DFT results

| Crystal | System | Functional | Effective CN of N | Average length of bonds to N [Å] |
|---|---|---|---|---|
| zinc blende AlN co-doped with 4.17% Zn and 4.17% Ge on the cation sites | zero stress, one Al44Zn2Ge2N48 special quasirandom structure (SQS) | r2SCAN+rVV10 | 4.0 | 1.892 |
| layered hexagonal (held flat) AlN with Mg on 16.7% of the cation sites and Si on 16.7% of the cation sites | clamped to the wurtzite phase's (0001) plane at -1% biaxial strain, one quasi-random Al32Mg8Si8N48 cell | r2SCAN+rVV10 | 3.3 | 1.792 |